Calculated properties

formula, space group, system, functional, remark, result, measured
ScCu2InO4, P2/m, "O_i^0, 32 atoms/cell", GGA-PBE, -, largest host-atom relaxation distance 0.373 Å, -
WMoO6, P4mm, "neutral O vacancy (next to 1 Mo), 32-atom cell", GGA-PBEsol, doubtful, total magnetic moment per cell 0.444 Bohr magnetons; maximum atom-resolved spin moment 0.148 Bohr magnetons, -
ScGaO3(100) surface, C2/m, 6.3 Å thick film, GGA-PBE, -, CBM depth below vacuum 3.09 eV, -
LiSc, C2/m, -, LDA, -, mean atomic volume 19.5 A^3/atom, -
Y3ScIn4Al4N12, P3m1, "V_N^0 (site 1 of 6), 24 atoms/cell", GGA-PBEsol, doubtful, total magnetic moment per cell 0.427 Bohr magnetons; maximum atom-resolved spin moment 0.045 Bohr magnetons, -
PdNiSeTe(11-20) surface, P3m1, 7.9 Å thick film, GGA-PBE, -, work function 4.75 eV, -
PbSn3O4, Amm2, "2D form, thickness 1 layer", PBE+D3(BJ), doubtful, E_vac − E_VBM 5.29 eV, -
Sn2Ge3S7Se3, -, 2D form, GGA-PBEsol, -, enthalpy of mixing from the two-dimensional end members Sn5S7Se3 and Ge5S7Se3 of the same structure type 16.06 meV/atom, -
ZnCdRh4O8, F-43m, -, HSE, -, calculated band gap 2.80 eV, -
aluminum orthotantalate (AlTaO4), I41md, "(110) surface plane, 4.6 Å thick film", PET-OMAD-S (machine-learned potential), -, surface energy σ 1.21 J/m², -
Si5Ge3, P-43m, -, PET-OMAD-S (machine-learned potential), -, shear sound speed (polycrystalline) 3.642 km s⁻¹; θ_D from elastic constants 437.2 K, -
wurtzite InP, P63mc, "(10-10) surface, 7.2 Å film", GGA-PBEsol, -, E_vac − E_VBM 5.20 eV, InP (F-43m): ionisation energy = 5.85 eV
MgCdCl4, C2/m, "Li_Cd, 1 in every 6 substituted", PBE+D3, -, calculated maximum gap around the Fermi energy 4.246 eV; calculated E_LUMO − E_HOMO 0.000 eV, -
KNaTeO3, P3, -, MACE-MPA-0 (machine-learned potential), doubtful: the cell and its end members may not have kept one structure, "E_mix (ref. K2TeO3 and Na2TeO3, both P-3) 20.97 meV/atom", -
Ta2NbN3, P-62c, "N_i^0, 36 atoms/cell", GGA-PBEsol, -, average DOS within approximately ±0.4 eV of the Fermi level 0.096 states/eV per atom, -
Ag3BiSe3, R3c, -, AM05, -, mean atomic volume 23.0 A^3/atom, -